Computed values

## C(CHCH2)CHCHCHCH ring adsorbed on Ni(111)
rev-vdW-DF2 results
shortest adsorbate-to-substrate C–Ni bond distance: 1.97 Å
maximum C-C bond length within the adsorbate: 1.47 Å